DFT results

trigonal Ba2SrSb2 (P-3m1, No. 164) / PBEsol / second-order elastic constant C33: 46.00 GPa / second-order elastic constant C44: 14.98 GPa / ν_VRH: 0.312 / polycrystalline longitudinal sound velocity: 3.057 km s⁻¹ / transverse wave speed cT in a polycrystalline solid: 1.597 km s⁻¹ / ΘD (elastic): 154.2 K